First-principles data

- 180° wall with an (010) wall plane in the polar o-phase (Pca2_1) of ZrO2, with the tetragonal pattern reversed and the polar layers in register, which is locally Pbca, strained across the polar axis by -1.5% along a and 0% along b: r2SCAN+rVV10 mean bond length of Zr (inside a domain) 2.153 Å, mean bond length of Zr (at the wall) 2.151 Å, mean bond length of Zr (at the moving wall's transition state) 2.191 Å
- interstitially incorporated Zn in amorphous CaMgSi2O6, mean over cells' lowest sites: DFT (r2SCAN) (remark: not checked against measurements; a learned potential made the glass) transition level above valence band (+2/0) 3.29 eV
- a-Al2O3 with F coverage of 7.2 nm⁻², N atom (bonded to N) of intact adsorbed N2O, coverage 0.90 per nm²: r2SCAN on r2SCAN+rVV10 geometries (remark: one small patch, and a learned potential made the glass; the surface is metastable, as it has a lower form) Bader charge of N (ground state) 0.60 e
- polar Pca2₁ ZrO2 containing Ga on 6.25% of cation sites together with compensating O-site vacancies on 1.56% of O sites, (001) film at 0% biaxial strain, one quasi-random Zr30Ga2O63 cell: DFT (r2SCAN) (remark: not checked against measurements) lattice constant a 5.281 Å, lattice constant b 5.062 Å, lattice constant c 5.091 Å
- SiMe4 adsorbed on Si0.5Ge0.5(100)-(2×1), with one H on each dimer atom, coverage 0.82 per nm², intact: RPBE-D3//r2SCAN+rVV10 (remark: not checked against measurements; one random arrangement of the alloy) adsorption energy (negative if bound) -0.32 eV
- Ge–Sn bond cleavage in GeH3-SnH3 (a cluster model of GeSn) by F⁻ in aqueous solution, 3 further explicit waters, etchant at 1 mol/L, direct path with no adduct: LC-ωPBE-D3(BJ)/SMD//B3LYP-D4 (remark: this method missed its lab check) Gibbs energy barrier at 25 °C (largest rise from the reactants or any minimum reached first) 155.5 kJ/mol, log10 of the Eyring rate per bond in s⁻¹ (25 °C, 1 mol/L of etchant) -14.5
- w-AlN with Zn at 12.5% of the metal sites and charge-balancing vacancies at 4.17% of the N sites, stress-free, one quasi-random Al42Zn6N46 cell, lowest unconstrained path found for polarization reversal in 48 formula units: DFT (LDA) (remark: not checked against measurements) switching barrier 79.5 meV per formula unit
- ordered Hf0.5Zr0.5O2 (space group No. 7), carbon substituting for oxygen neighboring a hydrogen interstitial, polar orthorhombic phase, Hf and Zr in alternate (001) planes, charge 0, spin 1/2, on the O site with 2 Hf and 1 Zr at a mean 2.11 Å, about C1 symmetry, nucleus: O with 2 Zr at 2.03 to 2.14 Å and 1 Hf at 2.18 Å, 2.76 Å from the atom with the most spin: r2SCAN on HSE06 geometries (remark: this charge is never the stable one; in a test radical the isotropic part was over 25% off the all-electron value) isotropic ¹⁷O hyperfine coupling a -15.4 MHz, axial ¹⁷O hyperfine coupling b (A∥ = a + 2b) -6.98 MHz
- ZnO (space group P63mc), wurtzite structure, in shear on (11-22) along [11-2-3], other stresses relaxed: DFT (r2SCAN) volume change (at 1.4% shear strain) 0.0 %, volume change (at 3.5% shear strain) -0.1 %, volume change (at 7% shear strain) -0.3 %, volume change (at 10.5% shear strain) -0.7 %, volume change (at 14% shear strain) -1.3 %, volume change (at 15.9% shear strain) -1.7 %
- NH2 adlayer on the Cu(111) surface, 0.9 nm² cell: RPBE//rev-vdW-DF2 mean formation energy per adsorbate (1.1 per nm², against NH3(g) and H2(g)) 0.58 eV, mean formation energy per adsorbate (4.4 per nm², against NH3(g) and H2(g)) 0.59 eV, mean formation energy per adsorbate (6.7 per nm², against NH3(g) and H2(g)) 0.62 eV, mean formation energy per adsorbate (8.9 per nm², against NH3(g) and H2(g)) 0.63 eV, mean formation energy per adsorbate (11.1 per nm², against NH3(g) and H2(g)) 0.96 eV, mean formation energy per adsorbate (13.3 per nm², against NH3(g) and H2(g)) 1.16 eV
- monoclinic (P21/c) HfO2 with Al on 3.12% of the cation sites, Gd on 3.12% of the cation sites and compensating vacancies on 1.56% of the O sites, stress-free, one quasi-random Hf30AlGdO63 cell: DFT-PBEsol (remark: not checked against measurements) mean optical permittivity 4.88
- neutral N atom interacting with a neutral Ga atom in vacuum, lowest electronic state found, spin-unrestricted: scalar-relativistic r2SCAN expectation value of S² (1.5 Å apart) 2.01, expectation value of S² (1.6 Å apart) 2.02
- amorphous ternary oxide containing gallium and zinc in a mole ratio of 5 to 1, Ga atom (neighbours O at 1.82, 1.86, 1.89 and 1.89 Å; nearest metal Ga at 3.08 Å; 3.97 Å from the defect) at an O vacancy (charge +1; the missing O was bonded to 3 Ga and 1 Zn; nearest metals Ga at 1.6 Å, Ga at 1.9 Å, Zn at 2.6 Å, Ga at 2.8 Å and Ga at 3.6 Å): DFT (r2SCAN) (remark: a learned potential made the glass; this form is never the stable one in HSE06) net s spin on the atom (in its PAW sphere) 0.004 electrons, net p spin on the atom (in its PAW sphere) 0.004 electrons, net d spin on the atom (in its PAW sphere) 0.001 electrons
- clean Mo(110), reaction Mo(C6H6)2 → C12H11Mo* + H* (by C-H scission), 1.12 nm² cell, gas at 10 Pa: transition-state theory on optB88-vdW//r2SCAN+rVV10 (remark: r2SCAN+rVV10 missed its lab check on sticking probabilities; crowded by its periodic images; the adsorbed molecule has a nearly broken bond) Arrhenius activation energy of the reaction from the adsorbed state (250 °C) 1.03 eV, log10 of the rate constant of the reaction from the adsorbed state in s⁻¹ (250 °C) 3.3
- a bilayer of α-In2Se3 (fourfold side down) on α-In2Se3 (fourfold side up) sliding from AcBbA BcCaB to AcBbA CaAbC stacking, at -2% biaxial strain, sites lettered from the bottom, anions in capitals: DFT (LDA) (remark: not checked against measurements; a layer's own planes slip at some shifts, so it may keep its form only by symmetry; a change to the β form may be easier than sliding) sliding barrier 18.49 meV per unit cell, sliding barrier per area 1.403 meV/Å²
- a-In–Ga–Zn–O with cation ratio In:Ga:Zn = 3:1:2, O atom (bonded to 3 In and 1 Zn at 2.09 to 2.36 Å), defect-free, quenched sample 4: HSE06 on r2SCAN geometries (remark: such values missed their lab check; a learned potential made the glass) quadrupole coupling C_Q of ¹⁷O 3.82 MHz